First-principles data

MS-PBEl predicts that orthorhombic lanthanum titanium trioxide has a density of states within about 0.4 eV of the Fermi level of 0.472 states/eV per atom.

PET-MAD-S 1.6 (machine-learned potential) gives TiIr2 [Cmmm] a volume of 14.5 Å³/atom.

DFT-HSE06 predicts that ordered In0.5Al0.5P0.5As0.5 [I4_1md] has a calculated band gap of 0.00 eV.

DFT-PBEsol predicts that VNiAs [Pnma] has a lattice constant a of 6.009 Å, a lattice constant b of 3.568 Å, a lattice constant c of 7.041 Å, a density of 8.120 g/cm³ and a mean distance to the nearest neighbour of 2.356 Å.

DFT-r2SCAN predicts that Sr2In [P-62m] has a formation energy of -0.40 eV/atom.

PET-MAD-S 1.6 (machine-learned potential) gives SrAs2Se3S [P1] (P1 order with 36% unlike pairs) a volume of 29.5 Å³/atom.

r2SCAN+D3(BJ) gives TaWS3Se [P3m1] a density of states within about 0.4 eV of the Fermi level of 0.332 states/eV per atom, a shear modulus (Hill average) of 35.59 GPa, a Young's modulus (Hill average) of 88.64 GPa, an elastic constant C11 of 218.7 GPa, an elastic constant C12 of 61.96 GPa and an elastic constant C13 of 7.95 GPa.

rev-vdW-DF2 predicts that PdAgBr6 [C2/m] (+1.5% biaxial strain in the (001) plane) has a volume of 28.9 Å³/atom.

DFT-r2SCAN gives RbMgAgTe2 [I-4m2] an electron effective mass of 0.19 m_e.

DFT-PBEsol predicts that perovskite-type SmRh3B has a magnetic moment of 0.95 μB/atom.

DFT-PBEsol gives Zn4Sn2S3Se3 [Cm] a calculated smallest direct gap of 1.317 eV.

r2SCAN+D3(BJ) gives AsOF [Cc] a volume of 16.2 Å³/atom.